Simulation summary

Fe2NiPd in I4/mmm; r²SCAN; ΔHf: -0.09 eV per atom
Ca2BiTaO6 in Cmc21; r²SCAN; ΔHf: -2.76 eV per atom
In6MoO12 in R-3; r²SCAN; ΔHf: -1.88 eV per atom
Cs6HfS4 in P6_3mc; r2SCAN+rVV10; ΔHf: -1.32 eV per atom